Computed values

HSE predicts that In3AlSb3As (space group Pmm2, No. 25) has a formation energy from the elements of -0.3 eV atom⁻¹. PET-OMAD-S (machine-learned potential) gives BeMgSi2As4 (space group I-42m) an elastic stiffness constant C44 of 47.26 GPa, a polycrystalline Poisson's ratio ν (Hill average) of 0.277, a longitudinal wave speed c_L in a polycrystal of 5.517 km/s, a S-wave velocity of the polycrystalline material of 3.063 km/s and a θ_D from the mean sound velocity of 368.5 K. r²SCAN predicts that TaCu5Al4 (space group P4/mmm, No. 123) (with the lattice vectors of TaRu5Al4) has a density of states within about 0.2 eV of the Fermi energy of 0.257 states/eV per atom. PET-OMat-S (machine-learned potential) gives HfZrCr2Mo2 (space group Imm2, No. 44) a formation energy from the elements of -0.1 eV atom⁻¹. GGA-PBEsol gives Ca2InSn (space group P4/mmm, No. 123) a bulk modulus of 39 GPa. r2SCAN+D3(BJ)-ATM predicts that ScZn2 (space group Fd-3m, No. 227) has a cell volume per atom of 16 Å³/atom. HISS predicts that Rh2LiSi2 (space group P4/mbm, No. 127) has a calculated band gap E_g of 0.0 eV. r²SCAN predicts that YAuOS (space group R-3m, No. 166) has a cell volume per atom of 17 Å³/atom.